## Si: silicon with 3 B added and 1 Si removed, in charge state −1, structure 6246b9
PBEsol results
energy from the start: 0.09 eV